First-principles data

Calculations on the etch step (*Ge)(*Si)GeF2 + H(g) → (*Si)GeHF2 + *Ge• (H• breaking the Ge-Ge back bond; once the site has reacted with 1 F2) on fluorine-passivated Si0.5Ge0.5(100)-2×1 surface with a single F bonded to every dimer atom (at a site with one Ge that starts bonded to F at 1.72, F at 1.78, Si at 2.40 and Ge at 2.43 Å, whose 2.43 Å bond breaks, 1.22 nm² cell) with r²SCAN+rVV10 (remark: one random arrangement of the alloy) yield a zero-point vibrational energy (ZPVE) contribution to the reaction energy from isolated reactants to product of 0.20 eV.